the reaction Ir(acac)3* + O* → Ir(CH3C(O)CC(CH3)O)(acac)2* + OH* on Ir(211) precovered with 5.5 O per nm², 1.82 nm² cell, acac: acetylacetonate | r2SCAN+rVV10//rev-vdW-DF2 (remark: the same calculation in rev-vdW-DF2 missed its lab check on clean surfaces' barriers; the layer rearranges into a higher form than its reference, and a lower one may exist; the search may have missed a lower arrangement of the layer) | activation barrier from the separately adsorbed reactants 1.03 eV